First-principles data

Crystal & Space group & System & Theory & Result & experiment \\
\hline
ordered ZnS$_{0.5}$Se$_{0.5}$ & P6$_{3}$mc, #186 & (10$\bar{1}$0) facet, 3.4 Å slab & PBE & E$_{vac}$ − E$_{CBM}$ 3.54 eV & - \\
zinc blende gallium phosphide & - & (110) facet, 17.3 Å slab & vdW-DF-C09 & E$_{vac}$ − E$_{CBM}$ 4.20 eV & electron affinity 3.45 eV (single crystal, (110) face, cleaved surface, approximate preliminary value, photoemission) \\
Ni$_{3}$Cu$_{3}$Sn$_{2}$ & Pmm2, #25 & Cu-site Pt (site 2 of 2), substitution level 1/12 & PET-OMat-S (machine-learned potential) & substitution energy E$_{sub}$ -0.60 eV & - \\
CuAl$_{7}$ & C2/m, #12 & neutral vacant Cu site, Al-rich limit, 32-atom supercell & r2SCAN & energy of formation 0.77 eV & - \\